Computed values

Crystal; Space group; System; Method; DOS within ~0.2 eV of EF [states/eV per atom]
Ti₂ZnGe₃; -; (110)-oriented film, film thickness ~8 Å, plane indexed on the ordered lattice, Hf replacing the outermost Ti atoms; vdW-DF-cx; 0.487
Mg₃PtAu₂; P4/mmm; (110) slab, film thickness 6.7 Å; HSE; 0.286